Computed values

Crystal  Symmetry  System  Functional  Result
Mn3HgTe4 (manganese mercury telluride)  #1  +3% strain along the [010] axis, no transverse cell relaxation  r²SCAN  maximum phonon frequency at Γ (simulation cell) 181.4 cm-1; largest atomic spin magnetic moment 4.535 μB; strain energy E_s 6.076 meV per atom; uniaxial normal stress (compression negative) 1.978 GPa
RbAgAsCl6  #5  -  HSE  theoretical bandgap energy 0.00 eV